According to r²SCAN+U, cobalt trifluoride (CoF<sub>3</sub>) [C2/m, No. 12] has a formation energy from the elements of -2.12 eV atom⁻¹. When CoF3 (R-3c) is measured, the formation enthalpy is -185 kcal/mol, or -2.01 eV/atom (298 K).

According to r²SCAN, W<sub>2</sub>FeAl<sub>2</sub>Si<sub>4</sub> [I4/mmm, No. 139] has a formation energy from the elements of -0.26 eV atom⁻¹.

According to r²SCAN+rVV10, MgMo3Co4Ge4 [P-43m] has a formation energy from the elements of -0.18 eV atom⁻¹.

According to r²SCAN, Fe<sub>4</sub>Rh<sub>3</sub>Ir<sub>9</sub> [Pm-3n, No. 223] has a formation energy from the elements of -0.10 eV atom⁻¹.